Computed values

Ca10(PO4)6Se (space group P-3) / HSE06 / computed bandgap energy: 4.97 eV
zincblende CuCl / r2SCAN / computed bandgap energy: 0.97 eV; vs experiment: band gap = 3.4 eV (zincblende)